{"compound": "orthorhombic As2GeTi4Zr2", "space_group": "Amm2", "system": "pressure: 1.5 GPa", "method": "DFT (r2SCAN)", "mean atomic volume [Å³/atom]": 17.5}
{"compound": "PdS6Br2", "space_group": "P-1", "method": "hybrid DFT (HSE06)", "calculated minimum direct band gap [eV]": 2.041}
{"compound": "tetragonal Be2Se2TeZn", "space_group": "I-4m2", "method": "G0W0+BSE", "index of refraction at 589 nm (excitons included)": 2.744}
{"compound": "La3CuZn2CdSi2", "space_group": "Amm2", "method": "DFT-PBEsol", "density of states within about 0.2 eV of the Fermi energy [states/eV per atom]": 0.477}
{"compound": "rhombohedral SnU", "space_group": "R-3m", "method": "OFR2", "mean atomic volume [Å³/atom]": 23.0}
{"compound": "cubic Mg6O8Ti", "space_group": "Fm-3m", "system": "uniaxially strained by +2% along [001]", "method": "CAM-B3LYP", "calculated minimum direct band gap [eV]": 8.802, "elastic strain energy [meV atom⁻¹]": 2.368, "applied uniaxial stress (σ > 0 for tension) [GPa]": 3.731}
{"compound": "monoclinic Al3GaO8Tl", "space_group": "Cm", "method": "MACE-MPA-0 (machine-learned potential)", "bulk modulus K [GPa]": 119}
{"compound": "triclinic Al2Cu2Te6Zn", "space_group": "P1", "method": "TM", "density of states within about 0.4 eV of the Fermi energy [states/eV per atom]": 0.456}
{"compound": "Nb5Mn", "space_group": "P4/mmm", "method": "DFT-PBEsol", "mean atomic volume [Å³/atom]": 16.2}
{"compound": "orthorhombic Ba3CdO4", "space_group": "Cmmm", "method": "TPSS", "remark": "doubtful", "directional harmonic mean hole mass ⟨1/m_h*⟩⁻¹ [m_0]": 0.856}
{"compound": "Sc5Ni4Ga", "space_group": "P4/mmm", "method": "PET-OMat-S (machine-learned potential)", "Voigt–Reuss–Hill shear modulus [GPa]": 42.77, "E_Hill [GPa]": 112.1, "elastic constant C11 [GPa]": 148.4, "elastic constant C12 [GPa]": 70.56, "elastic constant C13 [GPa]": 78.92, "elastic constant C33 [GPa]": 134.8}
{"compound": "MgLa2TiO6", "space_group": "R-3", "method": "vdW-DF-cx", "electron effective mass [m_0]": 2.09}
{"compound": "monoclinic CrF6GaIn", "space_group": "C2", "method": "hybrid DFT (HSE06)", "bulk modulus K [GPa]": 28}
{"compound": "orthorhombic AsInSTe2", "space_group": "Imm2", "method": "DFT (r2SCAN)", "remark": "doubtful", "density of states within about 0.2 eV of the Fermi energy [states/eV per atom]": 0.335}
{"compound": "orthorhombic AsGa", "space_group": "Cmcm", "system": "cell parameters taken from InAs", "method": "DFT (r2SCAN)", "mean nearest-neighbor separation [Å]": 2.579, "avg. NN distance at the Ga site (6 neighbors) [Å]": 2.941}
{"compound": "Fe4Co4PtNi", "space_group": "Amm2", "system": "-4.5% uniaxial strain along [001], other dimensions held", "method": "DFT-PBEsol", "mean nearest-neighbor separation [Å]": 2.426, "minimum first-shell distance around Fe [Å]": 2.389, "distance from iron to the furthest atom in its first coordination sphere [Å]": 2.529}